{"formula": "rhombohedral bismuth telluride", "sg": "R-3m", "case": "Sn_{Te} center, on the 6c site with 3 Bi + 2 Te neighbours at a mean 3.36 Å", "xc": "HSE06", "remark": "a lower state may be missing; a further charge may be stable; this method missed its lab check", "lowest thermodynamically stable charge state [e]": -2}
{"formula": "Si2N2O (amorphous, surface groups per nm²: 1.7 NH2, 3.4 OH, 3.4 NH)", "case": "etch step (*O)2Si(OH)2 + H2O(g) + H2O(g) → (*O)Si(OH)3 + *OH + H2O(g) (H2O breaking the Si-O back bond, with a second H2O as the proton's relay; once the site has reacted with 1 H2O), at the Si that starts bonded to O at 1.61, O at 1.62, O at 1.64 and O at 1.65 Å, whose 1.65 Å bond breaks, 1.18 nm² cell", "xc": "transition-state theory on RPBE//r²SCAN+rVV10", "remark": "r2SCAN+rVV10 missed its lab check on barriers; a higher saddle may lie on the way; its edge-sharing tetrahedra may be unusually reactive; one patch of a glass that a learned potential made; one site of one small amorphous model; the reference surface relaxed to a lower form; the surface is metastable, as it has a lower form", "base-10 logarithm of the first-order rate constant in s⁻¹ for reaction of the adsorbed reactant at 25 °C": -16.7, "base-10 logarithm of the first-order rate constant in s⁻¹ for reaction of the adsorbed reactant at 250 °C": -4.2, "base-10 logarithm of the first-order rate constant in s⁻¹ for reaction of the adsorbed reactant at 600 °C": 2.5}
{"formula": "rhombohedral barium titanate", "case": "Cd_{Ti} center", "xc": "r²SCAN", "QTAIM charge of the Cd atom with the defect in the 0 charge state [e]": 1.32, "QTAIM charge of the Cd atom with the defect in the -2 charge state [e]": 1.32}
{"formula": "amorphous In-Ga-Zn oxide (In:Ga:Zn = 1:3:6)", "case": "O atom (bonded to 1 In, 2 Ga and 1 Zn at 1.84 to 2.19 Å), defect-free, quenched sample 6", "xc": "HSE06 on r²SCAN geometries", "remark": "such values missed their lab check; a learned potential made the glass", "NQCC C_Q for ¹⁷O [MHz]": 2.89}
{"formula": "cubic gallium phosphide", "sg": "F-43m", "case": "As on Ga's site at the P core of the perfect 60° dislocation, Burgers vector 1/2⟨110⟩, line along ⟨110⟩, glide plane (111), core structure: glide set, with a 5/7 ring and a single period, one defect per 15.4 Å of line", "xc": "r²SCAN", "nearest-neighbour distance of As in the bulk, charge state +1 [angstrom]": 2.44, "q_Löwdin(As), bulk, defect charge +1 [e]": 0.32, "Hirshfeld moment on the As atom in the bulk crystal (q = +1) [Bohr magnetons]": 0.10}
{"formula": "polar orthorhombic HfO2 (space group Pca2_1) with 3.12% of the cations replaced by Sr and 3.12% by W", "case": "stress-free, one quasi-random Hf30SrWO64 cell, uniform polarization reversal with oxygen crossing the cation planes, through Pbcm", "xc": "GGA-PBEsol", "remark": "the same calculation in r2SCAN+rVV10 missed its lab check; real films switch at far lower fields", "ideal coercive field from the steepest point of the switching energy profile, forward [MV/cm]": 18.3, "Ec (intrinsic, max. path slope, backward) [MV/cm]": 20.4}
{"formula": "theta-Al2O3", "sg": "C2/m", "case": "vacancy of O next to interstitial H, charge 0, spin 1/2, on the O site with 3 Al at a mean 1.79 Å, about Cs symmetry, nucleus: O with 4 Al at 1.80 to 2.01 Å, 3.43 Å from the atom with the most spin, mean of 2 alike", "xc": "DD-PBE0 on HSE06 geometries", "remark": "this charge is never the stable one", "Fermi contact hyperfine coupling a_iso of ¹⁷O [MHz]": -12.6, "¹⁷O anisotropic HFCC A_aniso (A∥ = A_iso + 2A_aniso) [MHz]": -2.01, "nuclear quadrupole coupling constant of ¹⁷O [MHz]": -1.15, "Voronoi spin population of the atom [electrons]": 0.013}
{"formula": "gaseous CoCp(CO)(SMe2)", "case": "name: carbonyl(cyclopentadienyl)(dimethyl sulfide)cobalt", "xc": "ωB97M-V//ωB97X-D3(BJ)", "remark": "not checked against measurements; the double hybrid and the other functionals disagree; a ground state's spin is unsure; spin-contaminated", "adiabatic electron affinity (anion is a weakly bound complex of fragments) [eV]": 0.58}
{"formula": "amorphous In-Ga-Zn oxide (In:Ga:Zn = 4:2:3)", "case": "metal atom (of those within 4 Å) whose 1s level changes most at interstitial H (charge +1)", "xc": "HSE06 ΔSCF on r²SCAN geometries", "remark": "not checked against measurements; a learned potential made the glass; some sites aren't minima in HSE06; some sites include a lasting rearrangement of the glass", "1σ spread of the In 3d core-level binding-energy shift over 10 sites where that atom is In [eV]": 0.31}
{"formula": "reaction C2H2* → 2 CH* on Sc/Si-terminated ScSi(010) (axes c < a < b)", "xc": "RPBE//rev-vdW-DF2", "activation barrier relative to the adsorbed reactant [eV]": 1.36, "transition-state energy relative to the gas-phase reactant [eV]": -0.04}
{"formula": "the gas-phase reaction Rh(C5Me5)(chd) → Rh(C5Me5) + chd", "case": "chd: 1,3-cyclohexadiene", "xc": "a collision-limit estimate on CCSD(T)//PBE0-D3(BJ)", "remark": "not checked against measurements", "upper-limit estimate of log10(k∞ / s⁻¹) at T = 300 °C": -13.4}
{"formula": "alpha-gallium nitride", "case": "Cu_{Ga} center, neutral, 2 unpaired electrons, averaged over directions", "xc": "PBEsol (partly with r²SCAN force constants) + T-matrix and Boltzmann transport", "remark": "the same calculation in r2SCAN missed its lab check; leaves out scattering by the defect's spin or reorientation; rough, as its electronic state depends on the k-points; sensitive to a small gap between the defect's levels", "300 K lattice thermal conductivity at a defect density of 1E17 cm-3 [W/(m·K)]": 223, "lattice thermal conductivity at 300 K for a defect concentration of 1 × 10¹⁸ cm⁻³ [W/(m·K)]": 212, "phononic thermal conductivity at 300 K with 1 × 10¹⁹ defects per cubic centimetre [W/(m·K)]": 163, "κ_latt(300 K) at a defect concentration of 1×10²⁰ cm⁻³ [W/(m·K)]": 73.3}